Computed values

We ran GGA-PBEsol on a neutral Rb vacancy defect in RbScF2Cl2 in P4/mmm (24-atom cell) and found that its total magnetization of the cell is 0.918 μ_B and its maximum site-projected spin moment is 0.097 μ_B. When neutral H in an interstitial position in Rb3AuI2 in I4/mmm (30-atom cell) is calculated with r²SCAN, the total magnetization of the cell is 1 μ_B and the maximum site-projected spin moment is 0.144 μ_B. We ran r²SCAN on Cs6Na3Ir3O2Cl16 in P-1 (far pair) and found that its total magnetization of the cell is 2 μ_B, its maximum site-projected spin moment is 0.490 μ_B and its pairwise interaction energy ΔE_int (positive = repulsive) is -0.056 eV. We ran GGA-PBEsol on a substitutional Ga impurity at the Au site in Ni3AuC in Pm-3m (1 in 8) (remark: doubtful) and found that its total magnetization of the cell is 0.000 μ_B. When a substitutional Te impurity at the Br site in a sheet of CuC2NH2Br (25% Te) is calculated with r²SCAN+D3(BJ)-ATM (remark: doubtful), the total magnetization of the cell is 0.333 μ_B and the maximum site-projected spin moment is 0.079 μ_B. When a substitutional Zn impurity at the Co site in La2CoAlO6 in R-3 (1 in 4) is calculated with PBEsol+SOC, the total magnetization of the cell is 0.962 μ_B, the maximum site-projected spin moment is 0.259 μ_B and the maximum absolute local orbital moment is 0.042 μ_B. We ran r²SCAN on In substituting for V in scheelite-type YVO4 in I41/a (1 in 4) and found that its total magnetization of the cell is 1.999 μ_B and its maximum site-projected spin moment is 0.559 μ_B. When a substitutional P impurity at the S site (next to 3 Cd and 1 Hg) in Cd3Hg2Zn2S7 in R3m (14.3% P) is calculated with GAM (remark: doubtful), the total magnetization of the cell is 0.353 μ_B and the maximum site-projected spin moment is 0.148 μ_B. When a substitutional I impurity at the Br site in Cs2OsCl5Br in I4mm (1 in 4) is calculated with r²SCAN, the total magnetization of the cell is 8 μ_B and the maximum site-projected spin moment is 1.339 μ_B. When a substitutional C impurity at the O site (4-fold site) in tetragonal SrTiO3 (1 in 24) is calculated with SOGGA, the total magnetization of the cell is 2 μ_B and the maximum site-projected spin moment is 0.673 μ_B. We ran r²SCAN on a substitutional Zn impurity at the Nb site in ferroelectric LiNbO3 (1 in 8) and found that its total magnetization of the cell is 3 μ_B and its maximum site-projected spin moment is 0.708 μ_B. We ran GGA-PBEsol on a substitutional Ag impurity at the In site (site 1 of 2) in bixbyite In2O3 in Ia-3 (1 in 16) and found that its total magnetization of the cell is 2 μ_B and its maximum site-projected spin moment is 0.714 μ_B. We ran r²SCAN on a substitutional Mo impurity at the Fe site (site 1 of 4) in Fe4Co4PtNi in P4mm (1 in 16) (remark: doubtful) and found that its total magnetization of the cell is 78.62 μ_B. When a substitutional P impurity at the S site in KMgCuS2 in P-1 (1 in 12) is calculated with r²SCAN, the total magnetization of the cell is 1 μ_B and the maximum site-projected spin moment is 0.247 μ_B. We ran r²SCAN on a substitutional Cd impurity at the vanadium site in beta-BaV2P4O14 (1 in 4) and found that its total magnetization of the cell is 4.999 μ_B and its maximum site-projected spin moment is 1.708 μ_B. When a neutral Cl vacancy defect in LiAgCl2 in P-4m2 (32-atom cell) is calculated with r²SCAN+D4, the total magnetization of the cell is 1 μ_B and the maximum site-projected spin moment is 0.140 μ_B. When neutral H in an interstitial position in CsRb2BiF6 in R3 (40-atom cell) is calculated with r²SCAN (remark: doubtful), the total magnetization of the cell is 0.001 μ_B and the maximum site-projected spin moment is 0.000 μ_B. We ran HSE on Fe substituting for Mn in YCuMnTe3 in Cmcm (1 in 6) and found that its total magnetization of the cell is 29 μ_B and its maximum site-projected spin moment is 4.517 μ_B. We ran r²SCAN+rVV10 on a substitutional Br impurity at the O site (next to 6 Ba) in Ba3SiO5 in I4/mcm (1 in 20) and found that its total magnetization of the cell is 1 μ_B and its maximum site-projected spin moment is 0.046 μ_B. We ran GGA-PBEsol on a neutral Te vacancy defect in CsLaTe2 in R-3m (28-atom cell) (remark: doubtful: the moment doesn't fit the electron count, so bands are partly filled on this k-mesh) and found that its total magnetization of the cell is 1.161 μ_B and its maximum site-projected spin moment is 0.068 μ_B. When a substitutional Se impurity at the O site (next to 1 Sn) in Sr4MnSnO8 in P4/mmm (1 in 16) is calculated with HSE (remark: not the ground state), the total magnetization of the cell is 6 μ_B and the maximum site-projected spin moment is 2.719 μ_B. When a substitutional Ti impurity at the Mn site in MgMn2O4 in Fddd (1 in 8) is calculated with GGA-PBEsol, the total magnetization of the cell is 3 μ_B and the maximum site-projected spin moment is 3.805 μ_B. When a substitutional C impurity at the N site (site 3 of 4) in Y3Sc4N7 in Immm (1 in 14) is calculated with r²SCAN, the total magnetization of the cell is 0.999 μ_B and the maximum site-projected spin moment is 0.571 μ_B. We ran PBEsol+D3(BJ) on a substitutional P impurity at the S site in Cs4SSe in R-3m (1 in 4) and found that its total magnetization of the cell is 1 μ_B and its maximum site-projected spin moment is 0.705 μ_B.